First-principles data

Q: What does BLYP give for a thin film exposing the (10-10) face of BN (boron nitride) (~9 Å thick)?
A: The ionization potential is 6.2 eV.

Task: estimate the DFT (LDA) result for a (100)-oriented surface of ordered Sn0.5Si0.5O2 in #31 (slab thickness = 4.4 Å).
Answer: ionization potential 7.1 eV

Task: estimate the DFT-PBEsol result for the (001) surface of RbBiO2 in C2/c (5.0 Å film).
Answer: ionization potential 4.4 eV

Task: estimate the DFT-PBEsol result for a (100)-oriented surface of ordered Sn0.5Ge0.5O2 in #65 (slab thickness = 12.9 Å).
Answer: ionization potential 8.0 eV

Q: What does DFT (LDA) give for a sheet of GeBi2Te4 in R3m (1 layer) (remark: doubtful)?
A: The ionization potential is 5.5 eV.

Q: What does DFT-PBE give for the (11-20) surface of PbSnSeTe in R3m (8.8 Å film)?
A: The ionization potential is 4.6 eV.

Q: What does DFT-PBEsol give for the (11-20) surface of RbSbF6 in R-3 (3.9 Å film)?
A: The ionization potential is 9.5 eV.

Task: estimate the vdW-DF-cx result for the (10-10) surface of wurtzite AlP in P63mc (10.1 Å film).
Answer: ionization potential 5.8 eV